First-principles data

formula	symmetry	theory	wavelength of the dip in reflectivity [nm]	R at the reflectance dip [%]
In3 Pd1 Y4	P4/mmm	r2SCAN	630	51
Mn1 Mo1 V4	P4/mmm	r2SCAN	460	54
SrZnAs2	I4/mmm	r2SCAN	590	18
Mg2 Zn7	R-3m	r2SCAN	600	71